{"formula": "AgNiO2", "case": "(100) film, about 10 Å thick (on the ordered crystal's own axes), with S for the outermost O", "xc": "DFT (PBEsol)", "mean distance to the nearest neighbour [Å]": 1.952, "height between the outermost atoms [Å]": 10.05, "distance from a replaced site to the nearest atom of the rest of the film [Å]": 2.124}